DFT results

a-InGaZnO4 (low density, 5.24 g/cc), Zn atom (bonded to 4 O; 2.56 Å from the defect) at interstitial H (charge -1; as a hydroxyl; nearest metals Zn at 2.4 Å, Zn at 2.5 Å, Zn at 2.6 Å, In at 3.1 Å and Ga at 3.3 Å) | r2SCAN meta-GGA (remark: such values missed their lab check; a learned potential made the glass; metals trap two of the electrons, and in HSE06 such forms are almost never as stable as charge +1; includes a lasting rearrangement of the glass) | C_Q (e²qQ/h) of ⁶⁷Zn: -31.9 MHz | quadrupole asymmetry parameter η: 0.62
OH-terminated amorphous TiO2 (4.1 OH nm⁻²), reaction O-H* + MoO2Br2 → O-MoO2Br* + HBr, supercell area of 1.46 nm² | HSE06-D3(BJ)//r2SCAN+rVV10 (remark: r2SCAN+rVV10 missed its lab check on barriers; a higher saddle may lie on the way; a lower path may exist; one patch of a glass that a learned potential made) | activation energy from the adsorbed state: 0.25 eV | apparent activation energy relative to the separated reactants: -1.07 eV